{"compound": "MgAgPdZn", "space_group": "Pmmm", "method": "HSE06", "remark": "doubtful: it relaxed to a cell whose proportions differ from the given one's by over 8%", "theoretical bandgap [eV]": 0.0}
{"compound": "TiAu4", "space_group": "I4/m", "method": "WC", "near-Fermi-level density of states (DOS, window half-width ≈ 0.4 eV) [states/eV per atom]": 0.765}
{"compound": "LaRh2B2N", "space_group": "I4/mmm", "system": "O substituting for N, 1 in 5", "method": "HSE06", "near-Fermi-level density of states (DOS, window half-width ≈ 0.4 eV) [states/eV per atom]": 0.129}
{"compound": "Y5ScCu4(110) surface", "space_group": "P4/mmm", "system": "7.3 Å thick", "method": "r2SCAN", "near-Fermi-level density of states (DOS, window half-width ≈ 0.2 eV) [states/eV per atom]": 1.100}
{"compound": "FeRh4PtGa2", "space_group": "P4/mmm", "method": "PBEsol", "volume [A^3/atom]": 14}
{"compound": "Pd2AuCu9", "space_group": "P4/mmm", "system": "Pt substituting for Cu (site 2 of 4), 1 in 36", "method": "PBEsol", "ΔE_sub [eV]": 0.0}
{"compound": "TiNbSi", "space_group": "P31m", "method": "vdW-DF3-opt1", "near-Fermi-level density of states (DOS, window half-width ≈ 0.4 eV) [states/eV per atom]": 0.793}
{"compound": "CdAl4P4Se", "space_group": "R3m", "system": "As substituting for Se, 1 in 4", "method": "HSE06", "theoretical occupied-unoccupied gap [eV]": 0.000}
{"compound": "Cr4N(010) surface", "space_group": "Fdd2", "system": "9.2 Å thick", "method": "HSE06", "near-Fermi-level density of states (DOS, window half-width ≈ 0.2 eV) [states/eV per atom]": 0.431}
{"compound": "IrNi3B2", "system": "film with its surfaces parallel to the (100) planes, film thickness ~11 Å, {111}-oriented with respect to the parent cubic axes", "method": "LDA", "work function [eV]": 5.1}
{"compound": "YbNi2B2C", "space_group": "I4/mmm", "method": "AM05", "near-Fermi-level density of states (DOS, window half-width ≈ 0.4 eV) [states/eV per atom]": 0.239}
{"compound": "LuAuIn", "space_group": "P31m", "system": "substitutional Ga impurity at the Au site (next to 3 In and 6 Lu), 1 out of 9", "method": "optPBE-vdW", "near-Fermi-level density of states (DOS, window half-width ≈ 0.4 eV) [states/eV per atom]": 0.386}
{"compound": "CsKLi2Cd2O4", "space_group": "Cm", "method": "SevenNet-l3i5 (machine-learned potential)", "isotropic aggregate V_S [km s⁻¹]": 1.831, "θ_D from the mean sound velocity [K]": 236.3}
{"compound": "MnFeBr4", "space_group": "R-3m", "system": "substitutional Cl impurity at the Br site (next to 3 Mn), 1 out of 16", "method": "rVV10", "spin polarisation near the Fermi level [%]": -92.88, "total spin moment per cell [μB]": 36, "highest spin moment of any atom [μB]": 4.507}
{"compound": "In8P3Sb5", "space_group": "Cm", "method": "r2SCAN", "heat of formation [eV/atom]": -0.2}
{"compound": "VMoMnFeAl", "space_group": "R3m", "method": "HSE12", "near-Fermi-level density of states (DOS, window half-width ≈ 0.4 eV) [states/eV per atom]": 0.344}
{"compound": "NbOCl2Br", "space_group": "C2", "system": "neutral Nb vacancy, 30-atom cell, μ_i = μ_i(pure element)", "method": "vdW-DF-cx", "remark": "doubtful: it includes the strain energy of another functional's geometry", "defect formation energy [eV]": 10.3}
{"compound": "Bi2Sb2SeTe5", "space_group": "C2/m", "system": "substitutional Mn impurity at the Bi site, 1 out of 6", "method": "HSE06+D3(BJ)", "remark": "doubtful: the moment doesn't fit the electron count, so bands are partly filled on this k-mesh", "theoretical maximum bandgap in the neighbourhood of the Fermi energy [eV]": 0.700, "theoretical occupied-unoccupied gap [eV]": 0.000, "total spin moment per cell [μB]": 4.499, "highest spin moment of any atom [μB]": 4.419}
{"compound": "ScAg2Zn(110) surface", "space_group": "P4mm", "system": "9.4 Å thick", "method": "PBEsol", "near-Fermi-level density of states (DOS, window half-width ≈ 0.2 eV) [states/eV per atom]": 0.675}
{"compound": "Mg2Ag2In", "space_group": "P4/mbm", "system": "(100) surface, 11.3 Å film", "method": "BLYP", "remark": "doubtful", "near-Fermi-level density of states (DOS, window half-width ≈ 0.2 eV) [states/eV per atom]": 0.342}
{"compound": "La2Pt4Zn3Al", "space_group": "P-4m2", "system": "neutral Zn vacancy (5-fold site), calculated in a cell of 30 atoms", "method": "r2SCAN", "near-Fermi-level density of states (DOS, window half-width ≈ 0.4 eV) [states/eV per atom]": 0.519}
{"compound": "Y3ScIr4(110) surface", "space_group": "P4/mmm", "system": "6.9 Å thick", "method": "HSE06", "remark": "doubtful: it includes the strain energy of another functional's geometry", "surface energy per unit area [J/m2]": 1.7}
{"compound": "Ti2AlC MAX phase", "system": "substitutional Pt impurity at the Ti site, 25% Pt substitution", "method": "MN15-L", "near-Fermi-level density of states (DOS, window half-width ≈ 0.4 eV) [states/eV per atom]": 0.458}
{"compound": "CsCaSbBr6", "space_group": "P312", "method": "HSE06", "theoretical bandgap [eV]": 3.9}